According to DFT (PBEsol), a palladium atom occupying a rhodium lattice site (Pd$_{Rh}$) in In$_{2}$Rh (P4/mmm) (1 in 8) has a ΔE$_{sub}$ of 0.04 eV. According to DFT (PBEsol), a ruthenium atom occupying an iron lattice site (Ru$_{Fe}$) in B$_{4}$Co$_{2}$FeNi (Pm) (1 in 4) has a ΔE$_{sub}$ of 0.69 eV. At the optB88-vdW level, a gallium atom occupying an aluminum lattice site (Ga$_{Al}$) (site 2 of 2) in Al$_{3}$GeV$_{12}$ (Pmmm) (1 in 6) (remark: doubtful: it includes the strain energy of another functional's geometry) shows a ΔE$_{sub}$ of -0.07 eV. According to r2SCAN meta-GGA, a germanium atom occupying an arsenic lattice site (Ge$_{As}$) in As$_{2}$B$_{3}$Sb (I$\bar{4}$m2) (1 in 10) has a ΔE$_{sub}$ of 0.91 eV.